First-principles data

formula & space group & case & theory & remark & calculated band gap [eV] \\
\hline
CsI$_2$ & C2/m, monoclinic & - & GW (G₀W₀@r²SCAN) & - & 3.3 \\
Cd$_4$Se$_3$S & P-43m, cubic & - & vdW-DF2 & - & 0.2 \\
Zr$_2$Si$_2$TeSe & P4mm, tetragonal & -1% biaxial strain in the (110) plane & DFT (LDA) & - & 0.0 \\
Gd$_3$ScO & Pm-3m, cubic & +2.4% biaxial strain in the (001) plane & HISS & not the ground state & 0.0 \\
Na$_2$InGaH$_4$ & Amm2, orthorhombic & - & QSGW & - & 2.4 \\
Sr$_3$Al$_2$SnGe & Imm2, orthorhombic & - & DFT (LDA) & - & 0.0 \\
W$_2$Nb$_5$ & R-3m, rhombohedral & on the lattice of Ta2Nb5 & r²SCAN+SOC & - & 0.0 \\
Cd$_4$S$_3$Te & P-4m2, tetragonal & - & SCAN & - & 0.8 \\
Na$_4$Mg$_2$Zn$_2$Sb$_3$As & Fmm2, orthorhombic & - & DFT-PBEsol & - & 0.5 \\
InGaAlAs$_3$ & Cc, monoclinic & - & evGW@r²SCAN & - & 1.6 \\
MgHN & Ama2 & - & DD-PBE0 & - & 4.7 \\
BaCaGa$_4$O$_8$ & Imm2, orthorhombic & - & DFT-PBEsol & - & 3.1 \\